Calculated properties

r2SCAN on r2SCAN+rVV10 geometries run on bare InP(110) surface, surface P atom (bonded to 3 In, and to O of the adsorbate; 0.2 Å below the adsorbate-free surface's top heavy atom) beside reacted H2O2 (split into O (on P) and H2O (on In)), θ = 0.68 nm⁻² (remark: other products may be lower) finished: Q_Bader of P (ground state) = 0.49 e, Q_Bader of P (final state, incl. core-hole charge) = 0.29 e